Simulation summary

We ran rev-vdW-DF2 on substitutional Ru at the Si site 4.2 Å below the Si-terminated (011) surface of MnP-type RhSi (lattice constants ordered b < a < c) (remark: this method missed its lab check on pure metals) and found that its substitution energy (Ru taken from solid Ru, Si returned to solid Si) is 3.96 eV.
We ran r2SCAN+rVV10 on rescaled rev-vdW-DF2 geometries on substitutional Cl on one Si site 1.5 Å below the Si-terminated CoSi2(111) surface (remark: the same calculation in rev-vdW-DF2 missed its lab check on pure metals; the thin clean slab is slightly more stable with its upper planes slid; metastable, as the impurity lies over 1 eV lower away from the site) and found that its substitution energy (Cl taken from gaseous HCl minus ½ H2, Si returned to solid Si) is 3.48 eV and its segregation energy (from the like site 6.1 Å deep, negative if this site is favored) is -0.10 eV.
We ran r2SCAN+rVV10 on rescaled rev-vdW-DF2 geometries on substitutional Sn at the Mo site 5.0 Å below the Si-terminated (112) surface of tetragonal MoSi2 (remark: the same calculation in rev-vdW-DF2 missed its lab check on pure metals) and found that its substitution energy (Sn taken from solid α-Sn, Mo returned to solid Mo) is 5.43 eV.
We ran RPBE on rescaled rev-vdW-DF2 geometries on Al substituting for one Ti atom 1.0 Å beneath the Si-terminated (021) surface of C49-TiSi2 (axes a < c < b, Al relaxes off the site) (remark: the same calculation in rev-vdW-DF2 missed its lab check on pure metals; the real surface would probably be partly covered by its own adatoms) and found that its substitution energy (Al taken from solid Al, Ti returned to solid Ti) is 2.07 eV.
When substitutional O on one Si site 4.1 Å below the Si-terminated NbSi2(10-12) surface (structural relaxation displaces oxygen from the site) is calculated with r2SCAN+rVV10 on rescaled rev-vdW-DF2 geometries (remark: the same calculation in rev-vdW-DF2 missed its lab check on pure metals), the substitution energy (O taken from gaseous H2O minus H2, Si returned to solid Si) is 2.66 eV.
We ran rev-vdW-DF2 on Al-terminated Al3Ti(110) with one Al atom in the surface plane replaced by In (remark: this method missed its lab check on pure metals) and found that its substitution energy (In taken from gaseous InH3 minus 3/2 H2, Al returned to solid Al) is -2.11 eV and its segregation energy (from the like site 5.4 Å deep, negative if this site is favored) is -0.75 eV.
We ran rev-vdW-DF2 on substitutional Si at the Al site 2.7 Å below the Al-terminated γ-TiAl(110) surface (reference cell for Miller indices: 4 atoms) (remark: this method missed its lab check on pure metals) and found that its substitution energy (Si taken from solid Si, Al returned to solid Al) is -0.33 eV and its segregation energy (from the like site 5.5 Å deep, negative if this site is favored) is 0.06 eV.
We ran r2SCAN+rVV10 on rescaled rev-vdW-DF2 geometries on F in place of one Co atom 0.1 Å below the Co/Si-terminated CoSi(100) surface (F relaxes off the site) (remark: the same calculation in rev-vdW-DF2 missed its lab check on pure metals; the slab may have a lower magnetic state; the clean slab may be magnetic; metastable, as the impurity lies lower away from the site) and found that its substitution energy (F taken from gaseous HF minus ½ H2, Co returned to ferromagnetic solid Co) is -0.27 eV.
When a substitutional Ti atom in the topmost atomic layer of the stepped Rh(211) surface is calculated with r2SCAN+rVV10 on rescaled rev-vdW-DF2 geometries (remark: the same calculation in rev-vdW-DF2 missed its lab check on pure metals; the slab may have a lower magnetic state), the substitution energy (Ti taken from solid Ti, Rh returned to solid Rh) is -2.28 eV and the segregation energy (from the like site 4.5 Å deep, negative if this site is favored) is 0.09 eV.
When Sn in place of one Co atom in the top plane of the ferromagnetic Co(0001) surface is calculated with r2SCAN+rVV10 on rescaled rev-vdW-DF2 geometries (remark: the same calculation in rev-vdW-DF2 missed its lab check on pure metals), the substitution energy (Sn taken from solid α-Sn, Co returned to ferromagnetic solid Co) is -1.17 eV and the segregation energy (from the like site 4.0 Å deep, negative if this site is favored) is -2.15 eV.
When B in place of one Ti atom 2.2 Å below the TiN(100) surface (structural relaxation displaces boron from the site) is calculated with RPBE on rescaled rev-vdW-DF2 geometries (remark: the same calculation in rev-vdW-DF2 missed its lab check on pure metals; run without spin, though it may be magnetic), the substitution energy (B taken from gaseous BH3 minus 3/2 H2, Ti returned to solid Ti) is 3.08 eV.
We ran RPBE on rescaled rev-vdW-DF2 geometries on P_Al in Al3Sc(111) (Al/Sc-terminated, site depth 2.5 Å) (remark: the same calculation in rev-vdW-DF2 missed its lab check on pure metals) and found that its substitution energy (P taken from gaseous PH3 minus 3/2 H2, Al returned to solid Al) is -0.08 eV and its segregation energy (from the like site 4.9 Å deep, negative if this site is favored) is -0.26 eV.
We ran RPBE on rescaled rev-vdW-DF2 geometries on a substitutional nitrogen impurity on a host site 2.2 Å below the stepped (211) face of iridium (structural relaxation displaces nitrogen from the site) (remark: the same calculation in rev-vdW-DF2 missed its lab check on pure metals; metastable, as the impurity lies over 1 eV lower away from the site) and found that its substitution energy (N taken from gaseous NH3 minus 3/2 H2, Ir returned to solid Ir) is 4.11 eV and its segregation energy (from the like site 4.6 Å deep, negative if this site is favored) is -0.64 eV.
When Pt substituting for one W atom in the first layer of the W(100) surface is calculated with rev-vdW-DF2 (remark: this method missed its lab check on pure metals), the substitution energy (Pt taken from solid Pt, W returned to solid W) is -1.55 eV and the segregation energy (from the like site 4.6 Å deep, negative if this site is favored) is -2.29 eV.
When one Ta atom filling a monovacancy 2.5 Å beneath the Cu(110) surface is calculated with RPBE on rescaled rev-vdW-DF2 geometries (remark: the same calculation in rev-vdW-DF2 missed its lab check on pure metals), the substitution energy (Ta taken from solid Ta, Cu returned to solid Cu) is 0.96 eV and the segregation energy (from the like site 3.7 Å deep, negative if this site is favored) is -0.23 eV.
When Al in place of one Pd atom 2.3 Å below the Pd(111) surface is calculated with rev-vdW-DF2 (remark: this method missed its lab check on pure metals), the substitution energy (Al taken from solid Al, Pd returned to solid Pd) is -2.99 eV and the segregation energy (from the like site 4.5 Å deep, negative if this site is favored) is -0.14 eV.
We ran BEEF-vdW on rescaled rev-vdW-DF2 geometries on one Sb-for-Al substitution 4.7 Å deep in θ-CuAl2(001) with Al termination (remark: the same calculation in rev-vdW-DF2 missed its lab check on pure metals) and found that its substitution energy (Sb taken from gaseous SbH3 minus 3/2 H2, Al returned to solid Al) is -0.38 eV.
We ran BEEF-vdW on rescaled rev-vdW-DF2 geometries on Al-terminated Al3Ta(110) with one Al atom in the surface plane replaced by N (structural relaxation displaces nitrogen from the site) (remark: the same calculation in rev-vdW-DF2 missed its lab check on pure metals) and found that its substitution energy (N taken from gaseous NH3 minus 3/2 H2, Al returned to solid Al) is 1.94 eV and its segregation energy (from the like site 5.3 Å deep, negative if this site is favored) is -0.73 eV.
When substitutional Pt on one Al site 2.8 Å below the Al-terminated RuAl(100) surface is calculated with r2SCAN+rVV10 on rescaled rev-vdW-DF2 geometries (remark: the same calculation in rev-vdW-DF2 missed its lab check on pure metals), the substitution energy (Pt taken from solid Pt, Al returned to solid Al) is 1.83 eV and the segregation energy (from the like site 5.8 Å deep, negative if this site is favored) is -0.17 eV.
We ran r2SCAN+rVV10 on rescaled rev-vdW-DF2 geometries on substitutional Mo on one Si site 1.9 Å below the Si-terminated PtSi(011) surface (lattice constants ordered b < a < c) (remark: the same calculation in rev-vdW-DF2 missed its lab check on pure metals) and found that its substitution energy (Mo taken from solid Mo, Si returned to solid Si) is 2.70 eV and its segregation energy (from the like site 5.1 Å deep, negative if this site is favored) is -0.63 eV.
When one O atom filling a monovacancy 4.7 Å beneath the Al(111) surface (structural relaxation displaces oxygen from the site) is calculated with rev-vdW-DF2 (remark: this method missed its lab check on pure metals), the substitution energy (O taken from gaseous H2O minus H2, Al returned to solid Al) is -0.76 eV.
We ran BEEF-vdW on rescaled rev-vdW-DF2 geometries on Al_Si in WSi2(112) (tetragonal phase, Si termination, depth 0.5 Å) (remark: the same calculation in rev-vdW-DF2 missed its lab check on pure metals) and found that its substitution energy (Al taken from solid Al, Si returned to solid Si) is -0.02 eV and its segregation energy (from the like site 4.4 Å deep, negative if this site is favored) is -0.20 eV.
When Ga on Ta's site in amorphous Ta36Si14N50 (mean over sites) is calculated with PBEsol on r2SCAN geometries (remark: not checked against measurements; a learned potential made the glass; only 1 site gave a value), the substitution energy (against bulk Ga and bulk Ta) is 1.44 eV.
When Ga at an Ta site in a-Ta4N5 (averaged over sites) is calculated with PBEsol on r2SCAN geometries (remark: not checked against measurements; a learned potential made the glass), the substitution energy (against bulk Ga and bulk Ta) is 2.08 eV.